formula  system  method  remark  I 3d5/2 binding energy (referenced to the Fermi level, calibrated to one measured line) [eV]
adsorbate-free Cu (111) facet  I atom (bonded to 3 Cu of the surface; one of 3 alike) of reacted SbI3 (split into Sb (on Cu) and 3 × I (on Cu)), adsorption density 1.14 nm⁻²  PBEsol ΔSCF on r2SCAN+rVV10 geometries  its lab check passed, but had no case like this; other products may be lower  619.41